Simulation summary

With HSE06 on r²SCAN+rVV10 geometries, we obtain for Sc-doped polar orthorhombic Hf₀.₅Zr₀.₅O₂ (Pca2₁) with Sc on 12.5% of cation sites and charge-compensating vacancies on 3.12% of O sites (epitaxially strained to the (111) plane of the polar phase at 0% biaxial strain, in its own lowest-energy orientation, single Hf₁₄Zr₁₄Sc₄O₆₂ SQS) (remark: not checked against measurements) a calculated bandgap (counting any defect levels) of 5.2 eV.
Calculations on manganese-doped wurtzite ZnO (8.33% of cation sites) (0 GPa, one Zn₄₄Mn₄O₄₈ quasirandom supercell, lowest of the unconstrained ferroelectric switching paths found, 48 formula units) with HSE06 on r²SCAN+rVV10 geometries (remark: a structure has almost no gap, so the k-mesh may be too coarse) yield a calculated bandgap (at the transition state) of 1.6 eV.
Calculations on polar orthorhombic HfO₂ (space group Pca2_1) with 3.12% of the cations replaced by Ca and 3.12% by Mo (fully relaxed Hf₃₀CaMoO₆₄ supercell, one special quasi-random structure) with HSE06 on r²SCAN+rVV10 geometries (remark: not checked against measurements) yield a calculated bandgap (counting any defect levels) of 3.0 eV.
Calculations on single-layer Ga₂O₃ with an α-In₂Se₃-type structure (relaxed from a polar seed structure with metal-anion tetrahedra below and octahedra above) with r²SCAN (remark: not checked against measurements) yield a calculated bandgap of 1.9 eV.
Calculations on magnesium- and zirconium-codoped wurtzite GaN, with 8.33% and 8.33% of cation sites occupied, respectively (uniform switching path through layered-hexagonal, (0001) film, ε_biax = 0%, one quasirandom Ga₄₀Mg₄Zr₄N₄₈ cell) with HSE06 on r²SCAN+rVV10 geometries yield a calculated bandgap (at the transition state) of 2.9 eV.
Calculations on beryllium- and zirconium-codoped wurtzite AlN, with 8.33% and 8.33% of cation sites occupied, respectively (0 GPa, one Al₄₀Be₄Zr₄N₄₈ quasirandom supercell, spatially uniform +P to −P switching through P6_3/mmc) with HSE06 on r²SCAN+rVV10 geometries yield a calculated bandgap (at the transition state) of 3.0 eV.
With HSE06 on r²SCAN+rVV10 geometries, we obtain for monolayer α-In₂Se₃-type In₂SSe₂ whose planes run S, In, Se, In, Se from the bottom (relaxed from a polar seed structure with metal-anion tetrahedra below and octahedra above) (remark: not checked against measurements; another form is lower than the polar one) a calculated bandgap of 1.3 eV.
With HSE06 on r²SCAN+rVV10 geometries, we obtain for Y/H co-doped ZrO₂ (antipolar o-phase, Pbca, 3.12% Y on cation sites, 1.56% H on anion sites) (fully relaxed Zr₃₁YO₆₃H supercell, one special quasi-random structure) (remark: not checked against measurements) a calculated bandgap (counting any defect levels) of 5.4 eV.
With HSE06 on r²SCAN+rVV10 geometries, we obtain for cobalt-doped wurtzite ZnO (8.33% of cation sites) (fully relaxed Zn₄₄Co₄O₄₈ supercell, one special quasi-random structure) (remark: this method missed its lab check; a structure has almost no gap, so the k-mesh may be too coarse) a calculated bandgap (counting any defect levels) of 2.0 eV.
Calculations on calcium- and titanium-codoped wurtzite GaN, with 16.7% and 16.7% of cation sites occupied, respectively (uniform switching path through layered-hexagonal, (0001) film, ε_biax = +2%, one quasirandom Ga₃₂Ca₈Ti₈N₄₈ cell) with HSE06 on r²SCAN+rVV10 geometries yield a calculated bandgap (at the transition state) of 2.1 eV.
Calculations on zinc blende Al0.67Sc0.33N with Zn on 2.08% of the cation sites and O on 2.08% of the anion sites (stress-free, one quasi-random Al31Sc16ZnN47O cell) with r²SCAN+rVV10 (remark: the same calculation in HSE06 missed its lab check) yield a calculated bandgap (counting any defect levels) of 3.1 eV.
Calculations on antipolar orthorhombic (Pbca) Hf0.25Zr0.75O2 with Ti on 3.12% of the cation sites (stress-free, one quasi-random Zr24Hf7TiO64 cell) with HSE06 on r²SCAN+rVV10 geometries (remark: not checked against measurements) yield a calculated bandgap (counting any defect levels) of 4.8 eV.
With HSE06 on r²SCAN+rVV10 geometries, we obtain for Be+Hf co-substituted rocksalt AlN (cation-site fractions: 8.33% Be, 8.33% Hf) (fully relaxed Al₄₀Be₄Hf₄N₄₈ supercell, one special quasi-random structure) (remark: this method missed its lab check) a calculated bandgap (counting any defect levels) of 3.5 eV.
With HSE06 on r²SCAN+rVV10 geometries, we obtain for magnesium- and titanium-codoped wurtzite AlN, with 16.7% and 16.7% of cation sites occupied, respectively (uniform switching path through layered-hexagonal, (0001) film, ε_biax = 0%, one quasirandom Al₃₂Mg₈Ti₈N₄₈ cell) a calculated bandgap (at the transition state) of 1.4 eV.
With HSE06 on r²SCAN+rVV10 geometries, we obtain for La-doped polar orthorhombic Hf₀.₂₅Zr₀.₇₅O₂ (Pca2₁) with La on 6.25% of cation sites and charge-compensating vacancies on 1.56% of O sites (0 GPa, one Zr₂₃Hf₇La₂O₆₃ quasirandom supercell, lowest of the unconstrained ferroelectric switching paths found, 32 formula units) a calculated bandgap (at the transition state) of 5.3 eV.
With HSE06, we obtain for Mg-doped, O-deficient Pca2_1 HfO₂ with Mg on 3.12% of cation sites and O vacancies on 1.56% (charge-compensating) plus 3.12% (uncompensated) of the O sites (fully relaxed Hf₃₁MgO₆₁ supercell, one special quasi-random structure) (remark: not checked against measurements) a calculated bandgap (counting any defect levels) of 2.5 eV.